## LuRu3B2 in P6/mmm, ε_biax = -3% in the (0001) plane
r²SCAN results
D(E) averaged from about 0.2 eV below to about 0.2 eV above E_F: 0.579 states/eV per atom
strain energy per atom: 38.66 meV atom⁻¹
average in-plane normal stress (+ tensile, − compressive): -16.43 GPa

## L12 ScPt3, in the TiPt3 lattice
GGA-PBE results
D(E) averaged from about 0.2 eV below to about 0.2 eV above E_F: 0.668 states/eV per atom
average Fermi velocity: 3.945 10⁵ m/s

## Ag2NiSn in Pmmn, at 10 GPa
TPSS results
D(E) averaged from about 0.2 eV below to about 0.2 eV above E_F: 0.373 states/eV per atom

## LaTiO2S in P4/mmm, at 4 GPa
GGA-PBE results
D(E) averaged from about 0.2 eV below to about 0.2 eV above E_F: 0.378 states/eV per atom

## NaAlTe2 in Amm2, in the AgAlTe2 lattice
AM05 results
D(E) averaged from about 0.2 eV below to about 0.2 eV above E_F: 0.451 states/eV per atom
average Fermi velocity: 4.796 10⁵ m/s

## CoAl in P213
GGA-PBE results
D(E) averaged from about 0.2 eV below to about 0.2 eV above E_F: 0.749 states/eV per atom

## Sn3Si5 in P3m1, on the lattice of Ge3Si5
GGA-PBE results
D(E) averaged from about 0.2 eV below to about 0.2 eV above E_F: 0.181 states/eV per atom

## NaCl-type HfC
TPSS results
D(E) averaged from about 0.2 eV below to about 0.2 eV above E_F: 0.141 states/eV per atom

## K2AgGaH6 in Fm-3m, at 3 GPa
GGA-PBE results
D(E) averaged from about 0.2 eV below to about 0.2 eV above E_F: 0.098 states/eV per atom

## L21 LuAu2In
r²SCAN results
D(E) averaged from about 0.2 eV below to about 0.2 eV above E_F: 0.383 states/eV per atom
average Fermi velocity: 9.428 10⁵ m/s

## CuSbTe2 in P-4m2
PBE+D3(BJ) results
D(E) averaged from about 0.2 eV below to about 0.2 eV above E_F: 0.186 states/eV per atom

## corundum-type V2O3 in R-3c
GGA-PBE results
D(E) averaged from about 0.2 eV below to about 0.2 eV above E_F: 0.948 states/eV per atom
largest atomic spin magnetic moment: 1.342 Bohr magnetons
measured: ordered moment 1.2 μB (for V)

## Ti2AlC MAX phase
GGA-PBEsol results
D(E) averaged from about 0.2 eV below to about 0.2 eV above E_F: 0.349 states/eV per atom

## rock-salt VC in Fm-3m, at 5 GPa
LDA results
D(E) averaged from about 0.2 eV below to about 0.2 eV above E_F: 0.520 states/eV per atom
average Fermi velocity: 4.948 10⁵ m/s

## NiAs-type CrSb
WC results
D(E) averaged from about 0.2 eV below to about 0.2 eV above E_F: 0.525 states/eV per atom
average Fermi velocity: 4.960 10⁵ m/s
near-E_F spin polarization: 26.38 %
largest atomic spin magnetic moment: 2.947 Bohr magnetons
measured: ordered moment 2.7 μB (B8_1 (NiAs type), for Cr, given as 2S, below Neel point, neutron diffraction)

## WReS4, sheet
GGA-PBE results
D(E) averaged from about 0.2 eV below to about 0.2 eV above E_F: 0.545 states/eV per atom